Crystal, Case, Method, Remark, Binding energy to the wall (positive if they attract) [eV], Size of its energy difference between the two domains [eV]
positively charged hydrogen interstitial bound to O at the 180° domain wall on the (11-20) plane of wurtzite ZnO, "inversion boundary with armchair structure, defects carrying charge +1, one in each 116 Å² of the wall plane", HSE06 on r2SCAN+rVV10 geometries, "not checked against measurements; the defect partly reverses its neighbours; uncorrected for its images' field, which can attract the wall", 0.286, 0.000